DFT results

DFT (r2SCAN) run on CaMnOS in Pnma, #62 finished: V_zz at the Ca nucleus = -3.18 ×10²¹ V/m², EFG asymmetry (Ca) = 0.70, modulus of the calcium nuclear quadrupole coupling e²Qq/h = 3.14 MHz, highest ν_NQR(Ca) = 0.638 MHz, V_zz at the Mn nucleus = -7.00 ×10²¹ V/m², EFG asymmetry (Mn) = 0.52